r2SCAN run on Zn3TiZr12 (P4/mmm) finished: field gradient Vzz (Ti) = -2.13 ×10²¹ V/m², field gradient's asymmetry (Ti) = 0.00, quadrupole coupling size (Ti) = 12.7 MHz, highest NQR line (Ti) = 2.73 MHz
r2SCAN run on Bi3Zr2Sc3 (P63/mcm) finished: wavelength (dip in reflectance) = 410 nm, reflectance (dip in reflectance) = 38 %
r2SCAN+rVV10 shifted to the HSE06 gap run on Gd2H2BrCl3 (P3m1) finished: onset of direct absorption at 1 per μm = 5.25 eV, computed onset above band gap = 0.14 eV, onset of direct absorption at 10 per μm = 5.53 eV, direct absorption at 589 nm = 0.00 per μm, efficiency of an ideal solar cell 0.5 μm thick by direct absorption = 0.0 %
r2SCAN run on Zn2Rb2O3 (C2/m) finished: energy above hull = 12 meV/atom, cohesive energy = 3.35 eV/atom, density = 5.06 g/cm³